DFT results

With transition-state theory on r2SCAN+rVV10, we obtain for a single Pt adatom on Cu(100) under 1.5% of biaxial compression (remark: not checked against measurements) a jump rate per path along the easiest diffusion direction at 25 °C of 0.00013 s⁻¹, a jump rate per path along the easiest diffusion direction at 100 °C of 0.24 s⁻¹, a jump rate per path along the easiest diffusion direction at 250 °C of 1300 s⁻¹ and a jump rate per path along the easiest diffusion direction at 400 °C of 150000 s⁻¹.
With RPBE on r2SCAN geometries, we obtain for Mn in solid solution in NiSi2 (No. 225) (Δμi ≤ 0 and vacancy E_f ≥ 0 as the only bounds on the rich limits, no limits from other compounds) (remark: not checked against measurements) an equilibrium activation energy for diffusion by the interstitial mechanism, relative to its most stable site (Ni-rich limit) of 4.16 eV and an equilibrium activation energy for diffusion by the interstitial mechanism, relative to its most stable site (Si-rich limit) of 4.67 eV.
With DFT (r2SCAN), we obtain for an O atom (bonded to 1 In and 2 Ga; 2.78 Å from the defect) at interstitial H (charge +1; as a hydroxyl; nearest metals In at 2.6 Å, Ga at 2.7 Å, In at 2.7 Å, In at 2.9 Å and In at 3.0 Å) in amorphous mixed oxide of indium, gallium and zinc in the atomic proportions 3:1:1 (remark: such values missed their lab check; a learned potential made the glass) a ¹⁷O quadrupole coupling C_Q (eQV_zz/h) of 2.94 MHz and an asymmetry ηQ of the quadrupole coupling tensor of 0.33.
With PBEsol on HSE06 geometries, we obtain for a zirconium–calcium defect pair (ZrGa–CaGa) in monoclinic Ga2O3 (charge +1, spin 1/2, on the Ga site with 6 O at a mean 2.00 Å and the Ga site with 6 O at a mean 2.00 Å, about C1 symmetry, nucleus: Zr with 6 O at 1.96 to 2.18 Å, part of the defect, 5.15 Å from the atom with the most spin) (remark: the isotropic part is numerically unsure by about 3 MHz; the isotropic part lacks core polarization) an a_iso(⁹¹Zr) of 0.12 MHz.
With DFT (r2SCAN), we obtain for an nitrogen vacancy with O added, close to the interface between SiO2 and Si3N4 (1.8 Å into the a-Si3N4 from interface 1) (remark: one site in one model; a metastable level in HSE06; the same calculation in HSE06 missed its lab check) a (+1/0) charge transition level above the a-Si3N4 VBM of 1.83 eV and a (0/-1) charge transition level above the a-Si3N4 VBM of 1.80 eV.
Calculations on the gas-phase ligand exchange via proton transfer NbBr5 + CH3CH(CH3)OH → Nb(CH3CH(CH3)O)Br4 + HBr with r2SCAN-D4//ωB97X-D3(BJ) (remark: the same calculation in ωB97M-V missed its lab check on activation energies) yield a 298 K activation enthalpy for the singlet channel measured from the separated-reactant asymptote of -19.0 kJ/mol.
Calculations on the acid dissociation [La(C5H7O2)(H2O)7]²⁺ ⇌ [La(C5H7O2)(OH)(H2O)4]⁺ + 2 H2O + H⁺ in water (ligand, in any protonation state: acetylacetonate) with LC-ωPBE-D3(BJ)/SMD//B3LYP-D4 with no outer waters and a literature proton hydration energy (remark: the same calculation in ωB97M-V/SMD missed its lab check; the method's mean absolute error on like measurements is 4.1 log units) yield an acid ionization constant (pK_a) at 25 °C of 12.9.
With PBEsol ΔSCF on r2SCAN geometries, we obtain for a silicon–scandium defect pair (SiHf–ScHf) in monoclinic HfO2 (charge -1, atom: Sc with 7 O at 2.03 to 2.28 Å, part of the defect) (remark: such values missed their lab check, which had only other elements) a ΔEB(Sc 2p) relative to Sc_Hf (q = -1) of 0.24 eV.
Calculations on Si–O scission (cluster: Si(CH3)F2-OSiH3, model for: low-k SiCOH, etchant: aq. F⁻) (associative pathway, 3 additional explicit waters, etchant concentration 1 mol/L) with PBE0-D3(BJ)/SMD//B3LYP-D4 (remark: this method missed its lab check; no saddle was found, so a constrained structure stands in for it) yield a Gibbs free energy of TS2 (Si–O bond cleavage) relative to the separated reactants at 25 °C of 75.5 kJ/mol.
With B3LYP-D4/C-PCM, we obtain for the aqueous oxidation of the Si-C bond of Si(OSiH3)2(OH)-CH3 (a cluster model of a low-k organosilicate) by H2O2 (3 further explicit waters, etchant at 1 mol/L, multistep oxidation) (remark: this method missed its lab check) a free energy rise between the two structures that determine the ωB97M-V barrier (25 °C) of 161.9 kJ/mol.
With HSEsol, we obtain for a hydrogen–zinc defect pair (H_i–Zn_In) in bixbyite In2O3 (No. 206) (lowest-energy configuration for each charge state) (remark: not checked against measurements) a charge-state transition level (+/0) referenced to the VBM of 0.32 eV, a linear pressure coefficient of ε(+1/0) − E_VBM of -11 meV/GPa and a pressure dependence of the (+1/0) level depth below EC, d(EC − ET)/dP of 46 meV/GPa.
With r2SCAN on r2SCAN+rVV10 geometries, we obtain for a surface Ir atom (bonded to 9 Ir, and to C of the adsorbate; 0.1 Å above the adsorbate-free surface's top heavy atom; one of 2 alike) beside the adsorbed product of the step Et* → CH2=CH2* + H* (earlier: Et is adsorbed alone) on bare Ir(111) (coverage 0.98 per nm²) (remark: the product may have lower forms) a ground-state Bader charge of Ir of 0.06 e and an atoms-in-molecules (AIM) charge on Ir with the core vacancy present and its charge counted of -0.12 e.
With PBE0-D3(BJ)//ωB97X-D3(BJ), we obtain for the product complex of the gas-phase ligand exchange TiCpCl3 + Zn(C2H5)2 → Ti(C2H5)CpCl2 + Zn(C2H5)Cl (singlet state) (remark: not checked against measurements) a H − H(separated reactants) at 298 K of -52.7 kJ/mol.
Calculations on the antimony interstitial (Sb_i) in zincblende InP (No. 216) (in the energetically most favorable arrangement on its migration route) with hybrid DFT (HSE06) (remark: a rival form or path lies close; the same calculation in r2SCAN missed its lab check) yield a triply degenerate eigenvalue of the elastic dipole tensor (q = +3, EF = Ev, > 0 for dilatation of the crystal) of 17.5 eV.
Calculations on the etch step (*Si)SiF3 + HCl(g) → *SiH + SiClF3(g) (HCl breaking the last Si-Si back bond; once the site has reacted with 2 HF) on Si(110), with one H on each top Si atom (1.25 nm² cell) with HSE06-D3(BJ)//r2SCAN+rVV10 (remark: its k-points omit Γ, so the gap may be too wide) yield a calculated HOMO–LUMO gap of the thin slab before the step, including surface states of 2.50 eV, a vacuum-aligned HOMO level of the starting slab of -5.80 eV, a vacuum-aligned LUMO level of the starting slab of -3.30 eV and a calculated electronic band gap of the thin slab in the transition structure, with surface states included of 2.06 eV.
Calculations on the reaction Zr* + 4 F* + 3 HBr(g) → Zr vacancy + ZrFBr3(g) + 3 HF(g) at a top Zr atom (originally bonded to 6 F; already out on the surface, 6.4 Å from its lattice site) on m-ZrO2(-111) fluorinated to 18.0 F per nm² (rebuilt surface structure, A_cell = 1.33 nm²) with RPBE//r2SCAN+rVV10 (remark: r2SCAN+rVV10 missed its lab check on which materials etch; the surface has many rebuilt forms, and lower ones may exist; the surface is metastable, as it has a lower form) yield an overall reaction energy, normalised to the number of atoms removed of 1.60 eV.
Calculations on the cleavage of the Ge–O bond by aqueous HF2⁻ in the Ge(OH)3-OGe(OH)3 cluster model of GeO2 (associative pathway, 2 additional explicit waters, etchant concentration 1 mol/L) with B3LYP-D4/C-PCM (remark: this method missed its lab check) yield a free energy rise between the two structures that determine the ωB97M-V barrier (25 °C) of 26.4 kJ/mol.
Calculations on migration of the boron interstitial in Pd2Si (No. 189) (fast-diffusion direction, little anisotropy, B2H6/H2 atmosphere at 1 bar per gas, dilute-limit model excluding compound formation) with RPBE + harmonic transition-state theory on rescaled r2SCAN geometries and vibrations (remark: not checked against measurements; beyond the dilute limit, so only a formal value) yield a log₁₀ of the permeability Φ (atoms m⁻¹ s⁻¹) at 400 °C of 12.6 and a log₁₀ of the permeability Φ (atoms m⁻¹ s⁻¹) at 800 °C of 18.4.
Calculations on an O atom (bonded to 1 Ga and 2 Zn; 1.92 Å from the defect) at interstitial H (charge +1; as a hydroxyl; nearest metals Ga at 2.4 Å, Zn at 2.5 Å, In at 2.6 Å, In at 2.8 Å and Zn at 3.4 Å) in amorphous mixed oxide of indium, gallium and zinc in the atomic proportions 1:4:1 with DFT (r2SCAN) (remark: such values missed their lab check; a learned potential made the glass) yield a ¹⁷O quadrupole coupling C_Q (eQV_zz/h) of -2.70 MHz and an asymmetry ηQ of the quadrupole coupling tensor of 0.45.
With r2SCAN on r2SCAN+rVV10 geometries, we obtain for 2H-WSe2:S (P63/mmc, 6.25% Se-site substitution, [S] = 2.0×10²¹ cm⁻³) (periodically doped bulk layered solid, neutral dopants, cell held at the pristine r2SCAN+rVV10 size and shape, no spin-orbit interaction) (remark: the same calculation in HSE06 missed its lab check) a calculated doping-induced change in the separation of the host-like conduction and valence band edges of -0.001 eV.
With ωB97M-V/SMD//B3LYP-D4, we obtain for the first transition state in the aqueous oxidation of the Si-As bond of SiH2(OH)-AsH2 (a cluster model of arsenic-doped silicon) by H2O2 with NH3 (3 further explicit waters, etchant at 1 mol/L, its parts already together, multistep oxidation; at this point: Si-O forms and H transfer) a WBI of the Si–As bond to the leaving group of 0.93, a partial charge on the central Si from IAO population analysis of 0.96 e, a q_IAO(leaving As) of -0.12 e and a Si-O WBO (bond being formed) of 0.18.
Calculations on the reaction Me* + H* → CH4 (ligand's removal by adsorbed hydrogen; following CH4 → Me* + H*) on bare W(110) surface (lateral cell area of 1.13 nm²) with rev-vdW-DF2//r2SCAN+rVV10 (remark: not checked against measurements) yield a reaction energy with products at infinite separation of 0.96 eV, a surface reaction energy excluding product desorption of 0.84 eV and a desorption energy of the gaseous product of 0.11 eV.
Calculations on an ordered monolayer of the sulfonic acid C12H26O3S (R-SO3H → RSO3* + ½ H2, R = dodecyl) on clean aluminum (111) surface (4.15 molecules/nm², 2 per cell) with rev-vdW-DF2 (remark: not checked against measurements; a thicker slab binds a little more weakly) yield a monolayer formation energy per molecule from the uncoated substrate and the vapor (negative values favorable) of -3.04 eV and an area-normalized reaction energy with respect to the uncoated substrate and the vapor (negative values favorable) of -12.6 eV/nm².
Calculations on a Zn atom (bonded to 4 O; 3.40 Å from the defect) at an O vacancy holding one H (charge -1; as H on metal; the missing O was bonded to 3 In and 1 Ga; nearest metals In at 2.2 Å, In at 2.6 Å, Ga at 2.7 Å, In at 2.8 Å and In at 3.3 Å) in amorphous mixed oxide of indium, gallium and zinc in the atomic proportions 5:1:6 with DFT (r2SCAN) (remark: not checked against measurements; a learned potential made the glass; it may ionize in a larger cell; metals trap two of the electrons, and in HSE06 such forms are almost never as stable as charge +1; without the cell's charged background, about 0.2 eV higher per unit of positive charge; with the core hole its sign may differ) yield a Zn 1s BE shift (initial state only) vs. mean Zn BE of the defect-free film of -0.20 eV and a change in the atom's initial-state Zn 1s binding energy on introducing the defect of -0.33 eV.